First-principles data

| Formula | Symmetry | Case | Method | Electron affinity [eV] |
|---|---|---|---|---|
| orthorhombic Rb2KOCl | Cmcm | (110) slab, 3.9 Å slab | DFT-r2SCAN | 0.78 |